{"compound": "HfSr₄O₆", "space_group": "R3̄c, rhombohedral", "method": "r²SCAN", "mass per unit volume [g/cm^3]": 6.02, "energy above the convex hull of competing phases [meV per atom]": 66, "atomization energy per atom [eV per atom]": 6.00}
{"compound": "Sn₂Cu₄Sr", "space_group": "I4/mcm, tetragonal", "system": "(110)-oriented surface", "method": "r²SCAN", "electron work function [eV]": 2.57}